Calculated properties

IrClF4 (P21); r2SCAN+rVV10; convex hull distance ΔE_hull 34 meV atom⁻¹; cohesive energy per atom 3.49 eV atom⁻¹; mass per unit volume 5.06 g/cm^3; formation enthalpy with spin-orbit coupling -1.441 eV atom⁻¹; E_coh (SOC) 3.39 eV atom⁻¹